## Pt5Ni (space group P-62m), (10-10) surface, 4.1 Å film
HSE06 results
electronic density of states near the Fermi level (within about 0.2 eV): 0.410 states/eV per atom
near-EF spin polarization: -35.68 %
maximum site-projected spin moment: 1.111 μ_B

## tetragonal Co1 Fe2 (space group I4/mmm), (110) slab, 5.9-Å-thick slab
r2SCAN results
electronic density of states near the Fermi level (within about 0.2 eV): 0.736 states/eV per atom
near-EF spin polarization: -63.04 %
maximum site-projected spin moment: 3.087 μ_B

## monoclinic Al1 Bi1 S2 (space group P2/c), (001) slab, 11.8-Å-thick slab
rev-vdW-DF2 results
electronic density of states near the Fermi level (within about 0.2 eV): 0.159 states/eV per atom

## Ag3 Au2, (100) thin film, approx. thickness 10 Å, Cd instead of the outermost Ag
r2SCAN results
remark: doubtful
electronic density of states near the Fermi level (within about 0.2 eV): 0.296 states/eV per atom

## cubic Nb3 V1 (space group Fm-3m), (110) slab, 6.8-Å-thick slab
HLE17 results
electronic density of states near the Fermi level (within about 0.2 eV): 1.593 states/eV per atom

## monoclinic Ag4 In5 (space group C2/m)
HISS results
electronic density of states near the Fermi level (within about 0.2 eV): 0.260 states/eV per atom

## LaCuAlSi2 (space group I-4m2), (100) surface, 8.1 Å film
HSE06 results
remark: doubtful
electronic density of states near the Fermi level (within about 0.2 eV): 0.245 states/eV per atom

## tetragonal Cu2 La4 O1 (space group I4/mmm)
PBEsol results
electronic density of states near the Fermi level (within about 0.2 eV): 0.772 states/eV per atom
polycrystalline shear modulus in the Voigt-Reuss-Hill approximation: 22.13 GPa
Young's modulus (Voigt–Reuss–Hill average): 59.78 GPa
C11: 109.8 GPa
C12: 34.92 GPa
C13: 52.10 GPa

## tetragonal Au1 Ga2 Sc3 (space group P4/mmm)
r2SCAN results
remark: doubtful
electronic density of states near the Fermi level (within about 0.2 eV): 0.707 states/eV per atom

## TiIr2In (space group P4/mmm), (110) surface, 8.4 Å film
HSE06 results
electronic density of states near the Fermi level (within about 0.2 eV): 0.519 states/eV per atom

## tetragonal Cu1 Ge2 Mn1 Sr1 (space group I-4m2), (100) slab, 6.3-Å-thick slab
HSE06 results
electronic density of states near the Fermi level (within about 0.2 eV): 0.240 states/eV per atom
maximum site-projected spin moment: 4.094 μ_B

## monoclinic N5 Ti6 (space group C2/m), (110) slab, 12.8-Å-thick slab
PBEsol results
electronic density of states near the Fermi level (within about 0.2 eV): 0.503 states/eV per atom

## Ag2 Au8 Sc1, (100) thin film, ~14 Å thick, indexed on the ordered crystal's axes, outermost Ag replaced by Zn
HSE06 results
electronic density of states near the Fermi level (within about 0.2 eV): 0.227 states/eV per atom

## monoclinic vanadium ditelluride (space group C2/m), two-dimensional structure, 2 monolayers
HSE06+D3(BJ) results
electronic density of states near the Fermi level (within about 0.2 eV): 0.267 states/eV per atom
near-EF spin polarization: 11.76 %
maximum site-projected spin moment: 2.078 μ_B

## hexagonal Ge2 Pd3 Si1 Ti3 (space group P-62m)
AM05 results
electronic density of states near the Fermi level (within about 0.2 eV): 0.508 states/eV per atom

## orthorhombic Cu1 Ir1 Zr1 (space group Cmcm)
r2SCAN results
electronic density of states near the Fermi level (within about 0.2 eV): 0.572 states/eV per atom

## DyAgTe2 (space group P-421m)
r2SCAN results
electronic density of states near the Fermi level (within about 0.2 eV): 0.758 states/eV per atom
near-EF spin polarization: -72.67 %
maximum site-projected spin moment: 4.809 μ_B

## trigonal Fe1 V2 (space group P-3m1), (10-10) slab, 14.0-Å-thick slab
r2SCAN results
electronic density of states near the Fermi level (within about 0.2 eV): 0.730 states/eV per atom

## hexagonal Ga1 La1 Ni2 (space group P63/mmc), (10-10) slab, 14.4-Å-thick slab
r2SCAN results
electronic density of states near the Fermi level (within about 0.2 eV): 0.678 states/eV per atom

## hexagonal Ga3 Ge2 La3 Pd1 (space group P-62m), (10-10) slab, 12.5-Å-thick slab
r2SCAN results
electronic density of states near the Fermi level (within about 0.2 eV): 0.495 states/eV per atom

## Li2Ta3N5 (space group C2/m), (100) surface, 9.7 Å film
r2SCAN results
electronic density of states near the Fermi level (within about 0.2 eV): 0.145 states/eV per atom

## 9R lithium, (0001) slab, 5.0-Å-thick slab
r2SCAN results
electronic density of states near the Fermi level (within about 0.2 eV): 0.502 states/eV per atom

## K2MgCoH6 (space group P-3m1), (11-20) surface, 11.5 Å film
r2SCAN+rVV10 results
electronic density of states near the Fermi level (within about 0.2 eV): 0.302 states/eV per atom

## tetragonal Au3 Hf2 Pd1 (space group P4mm)
HSE06 results
electronic density of states near the Fermi level (within about 0.2 eV): 0.192 states/eV per atom